First-principles data

* diamond cubic Si in Fd$\bar{3}$m, complex of N at a substitutional site and an interstitial H atom, charge 0, C3v symmetry, local vibrational mode: the 3rd highest of 3, a bend or wag of H across its bond to Si, 2-fold degenerate: r2SCAN meta-GGA harmonic wavenumber ν̃ 607 cm⁻¹, harmonic vibrational frequency (64-site supercell, single k-point) 621 cm⁻¹